RhCuAl2 (#225) by r2SCAN, for the best-conducting or the mean polarisation (remark: above a zero of ε1 at 2.13 eV that is too damped to count) → lowest plasmon energy ħω_p (highest-conductivity or averaged polarization) 19.47 eV
LiZn14Pd4AlO20 (#111) by r2SCAN meta-GGA → shear modulus μ 38 GPa, elastic modulus 106 GPa